crystal  theory  zero-point energy change on adsorption (ΔZPE) [eV]  total net Bader charge summed over the adsorbate atoms [e]  work function change upon adsorption at one adsorbate per 1.0 nm² [eV]  highest adsorbate normal-mode frequency (harmonic approximation) [cm⁻¹]
HN(CH3)2 adspecies on the Al termination of NiAl(100)  rev-vdW-DF2  0.07  -0.16  -0.91  3206